With r2SCAN meta-GGA, we obtain for Ca₂PdCuP₂ (space group P6̄m2) an incompressibility of 84 GPa.
Calculations on Fr₂Au₆Se₃S (space group Cm) with r2SCAN meta-GGA yield an incompressibility of 12 GPa.
Calculations on Li2CdTi6C3 (space group Cm) with DFT (PBEsol) yield an incompressibility of 89 GPa.
Calculations on LaZnIn₂ (space group P4/mmm) with DFT (PBEsol) yield an incompressibility of 60 GPa.
With DFT (PBEsol), we obtain for ScGaAl₂N₄ (space group P4mm) an incompressibility of 230 GPa.
Calculations on SrTe₂O₆ (space group R3) with rVV10 yield an incompressibility of 41 GPa.
With DFT-LDA, we obtain for CaGeTe₂ (space group R3̄m) an incompressibility of 50 GPa.
With PET-OMat-S (machine-learned potential), we obtain for TiPd5Zn (space group P4/mmm) an incompressibility of 135 GPa.
With rVV10, we obtain for RbHI2 (space group C2/c) an incompressibility of 10 GPa.
Calculations on Ga₅Al₂NAs₆ (space group R3m) with PET-OMAD-S+D3(BJ) (machine-learned potential) yield an incompressibility of 77 GPa.
With HSE06 hybrid DFT, we obtain for CoGa₂ (space group P4/mmm) an incompressibility of 137 GPa.
Calculations on SnHfF₆ (space group Fm3̄m) with PET-MAD-S 1.6 (machine-learned potential) yield an incompressibility of 65 GPa.
Calculations on W₂TaMo₃ (space group Cmm2) with PET-OMAD-S (machine-learned potential) yield an incompressibility of 257 GPa.
Calculations on BaSrW₂O₈ (space group I4̄) with optPBE-vdW yield an incompressibility of 63 GPa.
Calculations on Cs₂ThBr₆ (space group P3̄m1) with DFT (PBEsol) yield an incompressibility of 12 GPa.
Calculations on KCaSb (space group P4/nmm) with DFT (PBEsol) yield an incompressibility of 20 GPa.